With HSE06+D3(BJ), we obtain for alpha-O in C2/m (at 1.5 GPa) a largest spin moment on one atom of 0.830 μB.
With r²SCAN+rVV10, we obtain for copper(III) fluoride in C2/m, No. 12 (-2.4% biaxial strain in the (001) plane) a largest spin moment on one atom of 1.206 μB, an energy relative to the unstrained cell of 6.839 meV/atom and a mean in-plane stress, positive in tension of -3.963 GPa.